First-principles data

In2Zn2PtPdTi2 (P-4m2) | HSE06 | E_form -0.47 eV atom⁻¹